DFT results

We ran vdW-DF3-opt2 on C54-titanium disilicide and found that its formation energy per atom is -0.6 eV/atom. Experiment gives TiSi2 (Fddd) a formation enthalpy of -42.9 kcal/mol (298 K).